Formula; Space group; Method; Remark; Energy of mixing from BaSrTiSe4 and BaSrTiTe4 in the P21/m structure [meV/atom]
monoclinic BaSrTiTe2Se2; P2_1; optB88-vdW; doubtful: the cell and its end members may not have kept one structure; 0.074